formula & space group & case & theory & result \\
\hline
Cu$_{2}$CaO$_{3}$ & Pmmn & +3% strain along the [100] axis, no transverse cell relaxation & r2SCAN & density of electronic states g(E) within roughly 0.4 eV on either side of the Fermi level 0.290 states/eV per atom; energy relative to the unstrained structure 7.215 meV atom⁻¹; stress along the uniaxial loading direction (positive for tension) 6.056 GPa \\
RhSn2 & Pnma & - & BEEF-vdW & density of electronic states g(E) within roughly 0.4 eV on either side of the Fermi level 0.482 states/eV per atom \\
CeAs$_{5}$ & P2$_{1}$/m & with the lattice vectors of CeP$_{5}$ & PBEsol+D4 & density of electronic states g(E) within roughly 0.4 eV on either side of the Fermi level 1.019 states/eV per atom \\
Hf2NiCu3AlGa & P3m1 & at 7.5 GPa & vdW-DF3-opt2 & density of electronic states g(E) within roughly 0.4 eV on either side of the Fermi level 0.423 states/eV per atom \\